DFT results

* a-SiO$_{2}$ with a surface OH coverage of 4.1 per nm², reaction Ru(C6H6)(chd) → Ru(C6H6)* + chd (Ru(C6H6)(chd) = (benzene)(1,3-cyclohexadiene)ruthenium) at a full inhibitor layer of acetic acid (bound by AcOH + OH* → C2H3O2* + H2O; 3.4 per nm²), less one molecule per cell,, in-plane cell area 1.45 nm², pressure of the gas 10 Pa: transition-state theory on optB88-vdW//r2SCAN+rVV10 (remark: not checked against measurements; from a constrained structure, not a true saddle; one patch of a glass that a learned potential made; the constraint may raise the top; the slab has a lower form; the true top may be higher; with estimated vibrations) log k (base 10, k in s⁻¹) for the surface reaction from the adsorbed state at 250 °C -13.8
* amorphous HfO2 with 6.7 OH per nm², reaction O-H* + Ru(tmm)(CO)3 → O-Ru(CO)3(tmm·H)* (Ru(tmm)(CO)3 = tricarbonyl(trimethylenemethane)ruthenium) at a full inhibitor layer of bis(dimethylamino)dimethylsilane (bound by SiMe2(NMe2)2 + H* → SiC4H12N* + C2H7N; 1.7 per nm²), 1.19 nm² cell, gas at 10 Pa: transition-state theory on HSE06-D3(BJ)//r2SCAN+rVV10 (remark: not checked against measurements; one patch of a glass that a learned potential made; with estimated vibrations) log k (base 10, k in s⁻¹) for the surface reaction from the adsorbed state at 250 °C -9.3
* β-Si3N4(0001) with 6.0 Si-H and 6.0 NH per nm², reaction N-H* + SiMe3(NMe2) → N-SiMe3* + HNMe2 (SiMe3(NMe2) = (dimethylamino)trimethylsilane), 1.50 nm² cell, gas at 10 Pa: transition-state theory on optB88-vdW//r2SCAN+rVV10 (remark: r2SCAN+rVV10 missed its lab check on sticking probabilities) log k (base 10, k in s⁻¹) for the surface reaction from the adsorbed state at 250 °C -12.5
* pristine W(110), reaction [C6H13S]* + MoCl5 → Cl* + [C6H13S]MoCl4 at a full inhibitor layer of hexanethiol (bound by HexSH → C6H13S* + ½ H2; 6.1 per nm²), less one molecule per cell,, in-plane cell area 1.48 nm², pressure of the gas 10 Pa: transition-state theory on rev-vdW-DF2//r2SCAN+rVV10 (remark: not checked against measurements; each molecule is taken to wait as the bound ion; from a constrained structure, not a true saddle; the adsorbed precursor is ionized, so this holds only at about one per cell; the reference layer relaxed to a lower form; the top may be a constrained point on the way into the layer; with estimated vibrations) log k (base 10, k in s⁻¹) for the surface reaction from the adsorbed state at 400 °C 0.7